Simulation summary

At the RPBE//r2SCAN+rVV10 level, the reaction O-H* + O-Cu(hfac)* → (O)2Cu* + Hhfac (later ligand exchange; following O-H* + Cu(hfac)2 → O-Cu(hfac)* + Hhfac; the grafted Cu is bonded to one O and one OH of the surface) on a-SiO$_{2}$ with 4.1 OH/nm² (surface cell area 1.45 nm²) (remark: r2SCAN+rVV10 missed its lab check on barriers; a higher saddle may lie on the way; a lower path may exist; may be largely strain; one patch of a glass that a learned potential made) shows an activation energy barrier (E$_{a}$) of 1.60 eV, an activation energy of the reverse reaction starting from the adsorbed products of 0.07 eV and an overall barrier height, largest energy difference between any state and a later, higher one, counting desorption of 1.60 eV.